Computed values

the gas-phase reaction Ga(dmap) → Ga + dmap (dmap: 1-dimethylamino-2-propoxo) was studied in ωB97M-V//PBE0-D3(BJ) (remark: not checked against measurements), where its bond dissociation enthalpy at 298 K equals 427.4 kJ/mol, its Gibbs energy of reaction at 298 K and 1 bar equals 386 kJ/mol, its Gibbs energy of reaction at 500 K and 1 bar equals 357 kJ/mol and its Gibbs energy of reaction at 700 K and 1 bar equals 328 kJ/mol.